DFT results

beta-gallium sesquioxide, point defect Mo$_\text{Ga}$, charge +1, spin 1, on the Ga site with 6 O at a mean 2.00 Å, about C1 symmetry, nucleus: Mo with 6 O at 1.94 to 2.11 Å, part of the defect and with the most spin
functional: hybrid DFT (HSE06)
remark: transition-metal guests' couplings missed their lab check; the orbital term is left out, and may be large
principal ⁹⁵Mo hyperfine value (smallest in size): 50.8 MHz
principal ⁹⁵Mo hyperfine value (middle in size): 100 MHz
principal ⁹⁵Mo hyperfine value (largest in size): 101 MHz
core-polarization part of the isotropic ⁹⁵Mo hyperfine coupling: 18.2 MHz